Within vdW-DF3-opt1, TaWAl6 (Cmmm) (remark: doubtful: it includes the strain energy of another functional's geometry) is found to have a ΔH_mix relative to TaAl3 (I4/mmm) and WAl3 (I4/mmm) of -2.560 meV/atom.